First-principles data

| compound | symmetry | system | functional | strong optical absorption onset E_onset at 10 μm⁻¹ [eV] | R at 589 nm [%] | real part of the complex refractive index at 589 nm | absorption index k at 589 nm | real part of the complex refractive index at 193 nm | absorption index k at 193 nm |
|---|---|---|---|---|---|---|---|---|---|
| AlGaPAs | Pmm2 | - | GW (G0W0@r2SCAN) | 3.329 | 27.24 | 3.183 | 0.001 | 2.093 | 2.950 |
| LiNa2PSe4 | I-4 | - | r2SCAN meta-GGA | 3.539 | 17.86 | 2.464 | 0.017 | 2.161 | 1.068 |
| lead tin titanium oxide Pb2SnTiO6 | P4/mmm | - | DFT (PBEsol) | 3.131 | 25.04 | 3.003 | 0.004 | 2.119 | 1.958 |
| ZrSeTe | I212121 | [010] axis strained uniaxially by +1% | GW (G0W0@HSE06) | 2.792 | 21.91 | 2.760 | 0.000 | 1.467 | 1.499 |